{"compound": "the reaction MoO2I* → MoO2* + I* on Si-terminated tetragonal MoSi2(112)", "method": "harmonic transition-state theory on optB88-vdW//rev-vdW-DF2", "remark": "the same calculation in rev-vdW-DF2 missed its lab check on barriers; the surface itself rearranges", "log10 of the forward rate constant in s⁻¹ at 200 °C": 11.5, "log10 of the forward rate constant in s⁻¹ at 300 °C": 11.6, "log10 of the forward rate constant in s⁻¹ at 400 °C": 11.7, "log10(k_rev/s⁻¹) at 300 °C, per site at unit coverages": 10.7}
{"compound": "β-Si3N4", "space_group": "P63/m", "system": "O on N's site, on the N site with 3 Si neighbours at a mean 1.74 Å, net spin 1 μB at charge -2 and 0 μB at charge -3, in a metastable form at charge -2", "method": "DD-r2SCAN", "remark": "it has rearranged away from the named sites; one charge is never the lowest (negative U)", "(3-/2-) CTL above the VBM [eV]": 4.27, "(3-/2-) CTL below the CBM [eV]": 2.68}
{"compound": "α-cristobalite SiO2(101) with 2.4 OSiMe3 and 2.4 OH per nm²", "system": "C atom (in C3H9Si; bonded to 3 H and Si; one of 3 alike) of the adsorbed product of the step O-H* + SiMe3(NMe2) → O-SiMe3* + HNMe2, coverage 0.61 per nm²", "method": "PBEsol ΔSCF on r2SCAN+rVV10 geometries", "remark": "not checked against measurements; one of several forms of this termination; the product may have lower forms", "E_B(C 1s) − E_B(C 1s of C bonded to 3 H and one Si in SiMe3(NMe2) gas) [eV]": -0.94}
{"compound": "interstitial F at the tetragonal MoSi₂(110)/Ti-terminated TiN(111) interface", "system": "one solute atom per 0.71 nm², matched at 4:9 surface cells, rotated by 0.1°, TiN strained by 0.9% and 0.6%", "method": "r²SCAN", "remark": "not checked against measurements; an idealized interface, with no sites tried inside the TiN", "E_seg at the most stable site, relative to a bulk MoSi₂ interstitial site (negative = bound) [eV]": -4.29}
{"compound": "gas-phase ion-pair formation e⁻ + InEt(hmds) → InEt⁺ + hmds⁻ + e⁻", "system": "hmds: bis(trimethylsilyl)amido", "method": "ωB97M-V//ωB97X-D3(BJ)", "remark": "not checked against measurements", "thermodynamic energy threshold E_thr at 0 K [eV]": 6.48}
{"compound": "overall ALD reaction MoBr₄(g) + 2 BH₃(g) → Mo(s) + 2 BHBr₂(g) + 2 H₂(g)", "method": "ωB97M(2) with measured sublimation enthalpies", "remark": "the same calculation in ωB97M-V missed its lab check", "ΔH_r at 298 K [eV]": -2.79}
{"compound": "hexagonal La₂O₃", "system": "V_O–V_O complex, charge -2, spin 1, on the O site with 6 La at a mean 2.73 Å and the O site with 4 La at a mean 2.39 Å, about Cs symmetry, nucleus: O with 4 La at 2.32 to 2.43 Å, 4.58 Å from the atom with the most spin, mean of 2 alike", "method": "HSE", "smallest-magnitude principal value of the ¹⁷O hyperfine tensor [MHz]": 0.63, "¹⁷O A-tensor eigenvalue of intermediate magnitude [MHz]": 1.84, "¹⁷O HFC principal value A_ii (greatest in magnitude) [MHz]": -4.59, "core-polarisation term of the isotropic ¹⁷O HFCC [MHz]": 1.01}
{"compound": "solid Co(cod)(C5H5)", "system": "molecular crystal, space group P21/c, 4 formula units per primitive cell", "method": "rev-vdW-DF2", "remark": "this method missed its lab check on differences between like compounds", "ΔZPE of sublimation [kJ/mol]": -2.9}
{"compound": "m-HfO₂", "system": "S_O defect, charge 0, on the O site with 3 Hf at 2.04 to 2.14 Å", "method": "r²SCAN", "remark": "such values missed their lab check", "O 1s BE shift vs. defect-free bulk in the initial-state approximation (single atom 3.0 Å from the defect centre, higher-valued of 2 environments at this distance) [eV]": 0.02, "initial-state O 1s core-level binding energy shift relative to the pristine crystal for an atom 3.1 Å from the defect center [eV]": 0.13, "initial-state O 1s core-level binding energy shift relative to the pristine crystal for an atom 3.3 Å from the defect center [eV]": 0.06, "initial-state O 1s core-level binding energy shift relative to the pristine crystal for an atom 3.9 Å from the defect center [eV]": 0.17, "initial-state O 1s core-level binding energy shift relative to the pristine crystal for an atom 4.0 Å from the defect center [eV]": 0.15, "initial-state O 1s ΔBE referenced to the defect-free host (1 atom, distance to defect center 4.3 Å, algebraic minimum over 2 nonequivalent sites at that distance) [eV]": 0.12}
{"compound": "zinc-blende SiC (3C, F-43m) with 6.25% B substitution on the C sublattice (3.0×10²¹ dopants/cm³)", "system": "periodic array of neutral dopants, at the undoped r2SCAN lattice, no spin-orbit coupling", "method": "r²SCAN", "remark": "the same calculation in HSE06 missed its lab check", "calculated doping-induced change in the separation of the host-like conduction and valence band edges [eV]": -0.314}
{"compound": "one Ag atom adsorbed on 4% biaxially tensile-strained free-standing pristine graphene", "method": "rev-vdW-DF2 on r2SCAN+rVV10 geometries", "remark": "the same calculation in r2SCAN+rVV10 missed its lab check", "E_b at the lowest-energy site, relative to the free atom (positive = bound) [eV]": 0.18, "relative energy of the permeation transition state (reference: isolated atom) [eV]": 9.52}
{"compound": "clean TiN(100) surface", "system": "reaction Ru(tmm)(CO)3 → Ru(tmm)(CO)2* + CO* (Ru(tmm)(CO)3 = tricarbonyl(trimethylenemethane)ruthenium) at a full inhibitor layer of pivalic acid (bound by tBuCOOH → C5H9O2* + ½ H2; 3.9 per nm²), less one molecule per cell,, 1.78 nm² cell", "method": "rev-vdW-DF2//r2SCAN+rVV10", "remark": "not checked against measurements", "reaction energy with the products still adsorbed, referenced to the separated reactants [eV]": 2.16}
{"compound": "gaseous TiF3", "system": "name: titanium trifluoride", "method": "ωB97M-V//ωB97X-D3(BJ)", "remark": "not checked against measurements", "adiabatic IE [eV]": 9.47, "vertical EA [eV]": 0.94, "AEA [eV]": 1.07, "vertical detachment energy (VDE) of the anion [eV]": 1.26}
{"compound": "Ge(100)-(2×1) bearing one H and one SH per dimer, with the SH groups lined up along one side of the row", "system": "etch step (*Ge)2(*GeH)Ge(SH) + HF(g) + HF(g) → (*Ge)2(*GeH)GeF + HF(g) + H2S(g) (HF replacing SH, with a second HF as the proton's relay), at a site where one Ge atom starts bonded to S at 2.26, Ge at 2.45, Ge at 2.46, Ge at 2.50 Å, 1.28 nm² cell", "method": "r2SCAN+rVV10", "lower bound on the imaginary frequency of the first-order saddle point [1/cm]": 29}
{"compound": "a-InGaZnO (In:Ga:Zn = 1:2:1)", "system": "O vacancy holding one H (charge 0; as H on metal; the missing O was bonded to 1 In and 2 Ga; nearest metals Ga at 1.9 Å, Ga at 1.9 Å, Zn at 3.0 Å, Ga at 3.1 Å and Ga at 3.2 Å)", "method": "LAK on r2SCAN geometries", "remark": "not checked against measurements; a learned potential made the glass; this form is never the stable one in HSE06", "second-moment width √M_2 of the full In, Ga and H ESR hyperfine envelope [mT]": 560.1, "second-moment width √M_2 of the full In, Ga and H ESR hyperfine envelope omitting the nucleus with the largest share of M_2 [mT]": 37.3, "effective fraction of the ~170-atom cell over which the spin is delocalised (participation ratio)": 0.037}
{"compound": "individual ruthenium atom adsorbed on the (111) surface of rhodium under an equibiaxial compressive strain of 3%", "method": "transition-state theory on RPBE with PBEsol's prefactor", "remark": "not checked against measurements", "site-to-site jump frequency per path along the easiest direction at 25 °C [s⁻¹]": 1.7e+10, "site-to-site jump frequency per path along the easiest direction at 100 °C [s⁻¹]": 4.6e+10}